Computed values

Crystal  Case  Method  Remark  Isotropic hyperfine parameter a for ⁴⁷Ti [MHz]  A$_{dip}$(⁴⁷Ti) (A∥ = A$_{iso}$ + 2A_dip) [MHz]
rutile titanium(IV) oxide  Co$_{\mathrm{Ti}}$, charge +1, spin 1, about C1 symmetry, nucleus: Ti with 6 O at 1.82 to 2.17 Å, 2.17 Å from the atom with the most spin  HSE06 hybrid DFT  hardly checked against measurements for such a metal; this charge is never the stable one  1.36  -0.10